SrMg2PtGe (space group I4mm)
functional: r2SCAN meta-GGA
main component Vzz of the EFG tensor at Pt: -19.4 ×10²¹ V/m²
EFG asymmetry parameter η at the Pt site: 0.00